At the r2SCAN+D3(BJ) level, triclinic GaBrI2 (space group P-1) shows an enthalpy of formation of -0.92 eV atom⁻¹.
At the PET-MAD-S 1.6 (machine-learned potential) level, tetragonal InGa2AlSb4 (space group P-42m) shows a c44 of 32.11 GPa, a ν (Hill average) of 0.275, a Vickers hardness (empirical model) of 3.725 GPa, a longitudinal sound velocity vl (polycrystalline) of 3.900 km s⁻¹, a transverse elastic wave velocity in the polycrystal of 2.174 km s⁻¹ and a Debye temperature from elastic constants of 230.5 K.
According to TASK, rhombohedral Al6BP7 (space group R3m) has a calculated band gap of 1.65 eV.
At the DFT-r2SCAN level, tetragonal HfTa2Nb3C6 (space group P4mm) shows a unit-cell edge length a of 3.185 Å, a c lattice constant of 13.47 Å, a calculated density of 10.83 g/cm^3 and an average nearest-neighbor distance of 2.227 Å.
At the PBEsol+D3 level, rhombohedral ZnAlAsSe (space group R3m) shows a volume per atom of 22.1 A^3/atom.
At the SCAN level, hexagonal ordered ScTe0.5Se0.5 (space group P63/mmc) shows an enthalpy of formation of -1.57 eV atom⁻¹.
According to r2SCAN+D3(BJ), orthorhombic GeN (space group Pnnm) has a minimum optical phonon frequency ω_min at the Γ point (imaginary modes negative) of 67.10 1/cm, a ⟨ε∞⟩ of 5.984 and a direction-averaged n(0) of 2.446.
According to DFT-PBEsol, tetragonal BaZn3Ga (space group I4mm) has a bulk modulus B of 53 GPa.